First-principles data

BaPdO3 (Pm-3m) by r2SCAN (remark: the magnetic order is undecided) -> maximum local moment m_max 0.23 μB, μ_0M_s 0.10 T, modulus of the electron spin polarization P(EF) 43 %, energy by which FM order is favored over the best competing order 4 meV per magnetic atom
CoBi8Si7O28 (P1) by r2SCAN (remark: the magnetic order is undecided) -> maximum local moment m_max 2.95 μB, μ_0M_s 0.09 T, energy by which FM order is favored over the best competing order 0.0 meV per magnetic atom
FeCa5Si6O18 (P-1) by r2SCAN (remark: the magnetic order is undecided) -> maximum local moment m_max 3.47 μB, μ_0M_s 0.12 T, energy by which FM order is favored over the best competing order 0.0 meV per magnetic atom
VMg4Ca7O12 (P3m1) by PBE0 -> maximum local moment m_max 2.30 μB, μ_0M_s 0.00 T, energy by which FM order is favored over the best competing order -2 meV per magnetic atom